Q: What does rev-vdW-DF2 give for crystalline BCl$_3$ (molecular solid, space group: P63/m, formula units per primitive cell: 2) (remark: this method missed its lab check on differences between like compounds; probably too high, as the crystal has no thermal expansion or disorder)?
A: The molar entropy of sublimation at T = 298 K and p = 1 bar is 148 J/(mol K).

Q: What does transition-state theory on r2SCAN+rVV10 give for a single Cu adatom at an A step (with a square microfacet), with Ta in every second site of its edge, of Cu(111) (remark: this method missed its lab check on barriers; the added element's arrangement is assumed; the prefactor is assumed, and may be tenfold off)?
A: The single-path rate of adatom descent at the step via atomic exchange at 25 °C is 7e+10 s⁻¹.

Task: estimate the ωB97M-V//ωB97X-D3(BJ) result for the gas-phase ligand exchange MoCl5 + Si2H6 → MoHCl4 + SiH3SiH2Cl (remark: not checked against measurements).
Answer: enthalpy of reaction at 298 K -40.0 kJ mol⁻¹, ΔG$_{rxn}$ (100 °C, 1 bar) -50.5 kJ mol⁻¹, ΔG$_{rxn}$ (200 °C, 1 bar) -52.9 kJ mol⁻¹, ΔG$_{rxn}$ (300 °C, 1 bar) -55.1 kJ mol⁻¹ and ΔG$_{rxn}$ (400 °C, 1 bar) -57.2 kJ mol⁻¹

Task: estimate the r2SCAN with semicore states result for an O atom (bonded to 2 In and 2 Zn at 1.99 to 2.26 Å) in amorphous In-Zn mixed oxide with a molar In-to-Zn ratio of 1:3 (melt-quench model no. 3, without defects) (remark: such values missed their lab check; a learned potential made the glass).
Answer: C_Q(¹⁷O) 3.07 MHz